Calculated properties

Q: What does PET-OMAD-S (machine-learned potential) give for AlNbO4 (space group P2_12_12, orthorhombic) (remark: without LO-TO splitting)?
A: The highest zone-center phonon frequency is 808 cm-1.

Task: estimate the HSE06 result for In2S2Te (space group Immm, orthorhombic) (fixed Lu2S2Te cell).
Answer: theoretical smallest direct gap 0.528 eV

Task: estimate the r²SCAN+rVV10 result for HgSe (space group C2/m, monoclinic).
Answer: highest zone-centre vibration of the computed cell 200.5 cm⁻¹

Task: estimate the PBEsol result for Cu2HgS3SeSi (space group Cm, monoclinic).
Answer: bulk modulus 80 GPa

Q: What does SevenNet-0 (machine-learned potential) give for ZnAlBSe4 (space group I-4) (remark: without LO-TO splitting)?
A: The highest zone-center phonon frequency is 543 cm-1.

Q: What does LDA give for AsPdSc (space group F-43m, cubic)?
A: The lowest optical phonon at the zone centre (negative if imaginary) is 189.5 cm⁻¹.

Q: What does PBEsol give for sinoite (N2OSi2) (uniaxial strain ε = -1% along [001])?
A: The energy relative to the unstrained cell is 1.197 meV/atom and the uniaxial stress, positive in tension is -2.979 GPa.

Q: What does PBEsol give for Cl6KMgSb (space group P312, trigonal)?
A: The shear modulus (Hill average) is 6.36 GPa, the Young's modulus (Hill average) is 16.83 GPa, the elastic constant C11 is 33.93 GPa, the elastic constant C12 is 19.63 GPa and the elastic constant C13 is 10.73 GPa.